A Ga atom (bonded to 4 O at 1.81 to 1.90 Å) (the higher in coupling of 2 such) in InGaZnO4 in the amorphous state (quenched, defect-free, sample ID 5) was studied in DFT-r2SCAN (remark: such values missed their lab check; a learned potential made the glass), where its ⁷¹Ga quadrupole coupling C_Q (eQV_zz/h) equals 17.3 MHz and its electric field gradient asymmetry parameter equals 0.78.